First-principles data

Calculations on the (110) surface of BNbO4 (I41/amd) (6.7 Å film) with DFT (PBEsol) yield a CBM depth below vacuum of 5.2 eV.

With PBE+D4, we obtain for the (11-20) surface of HgCd2S2Se (P3m1) (4.2 Å film) a CBM depth below vacuum of 3.9 eV.

Calculations on a two-dimensional crystal of BN (Fmm2) (thickness of 2 layers) with DFT (LDA) yield a CBM depth below vacuum of 2.0 eV. When BN (cubic, F-43m) is measured, the electron affinity is -0.3 eV.

With HSE06@PBE, we obtain for a two-dimensional crystal of brucite (MgH2O2) (thickness of 2 layers) a CBM depth below vacuum of 0.9 eV.

Calculations on a thin (11-20)-oriented layer of GeTe (thickness of about 8 Å, with substitution of the outermost Ge by Cd) with rev-vdW-DF2 yield a CBM depth below vacuum of 4.6 eV.

With HSE06@PBE, we obtain for ordered KCl0.5Br0.5(10-10) surface (R-3m) (5.1 Å slab) a CBM depth below vacuum of 1.3 eV.

Calculations on K2NiF4-type MnK2F4(001) surface (19.7 Å slab) with rSCAN yield a CBM depth below vacuum of 0.7 eV.

With DFT (LDA), we obtain for ordered Mg0.5Zn0.5O(11-20) surface (P3m1) (6.5 Å slab) a CBM depth below vacuum of 4.0 eV.